DFT results

Crystal  Symmetry  Theory  Result
BaBr3Rb  Pnma  HSE06 hybrid DFT  calculated smallest direct gap 5.47 eV; calculated Eg (with SOC) 5.36 eV; calculated smallest direct gap including spin–orbit coupling (SOC) 5.36 eV
BiSbO3  C2/c  r2SCAN meta-GGA  calculated smallest direct gap 2.45 eV; calculated Eg (with SOC) 1.99 eV
Na2Sn(CO3)(SO4)  P21/m  r2SCAN meta-GGA  calculated smallest direct gap 4.26 eV; calculated Eg (with SOC) 4.22 eV
CaBiGaB2O7  Cmm2  r2SCAN meta-GGA  calculated smallest direct gap 4.38 eV; calculated Eg (with SOC) 3.52 eV